crystal  symmetry  method  calculated minimum direct energy gap [eV]  calculated band gap with SOC [eV]
Cu1 Ga1 Mg2 Se4  I-42m  HSE06  2.22  2.15